Calculated properties

crystal, theory, remark, result
one tin atom adsorbed on a graphene sheet, r²SCAN+rVV10, -, "d_min(adatom–C) at the lowest-energy adsorption site 2.78 Å; height above the topmost atom of the clean surface at the most stable adsorption site 2.84 Å; Bader charge in the ground-state adsorption site 0.12 e; absolute value of the Hirshfeld-projected spin moment on the adatom, most stable site 1.62 μB"
lone molybdenum atom on copper (100) carrying 25% of a monolayer of carbon, r²SCAN+rVV10, the added element's arrangement is assumed, "shortest distance to an C atom at the transition state of the lowest-barrier hop 1.83 Å; height h at the TS of the most favorable hop, above the top atom of the clean surface 1.64 Å; Bader charge at the transition state of the lowest-barrier hop 0.74 e; abs(μ_spin) on the adatom (Hirshfeld, easiest-hop saddle) 2.49 μB"